- Mn-decorated Σ13 [001](510) symmetrical tilt boundary in fcc copper, substituting for Cu, 1.02 solute atoms per nm²: LDA + Landauer transport (remark: the same calculation in r2SCAN missed its lab check on pure metals' clean boundaries; the functionals differ widely on the added resistance; what a magnetic solute adds depends strongly on the functional; may not be converged) specific resistance of one spin channel alone (spin up) 0.231 fΩ m², specific resistance of one spin channel alone (spin down) 0.345 fΩ m²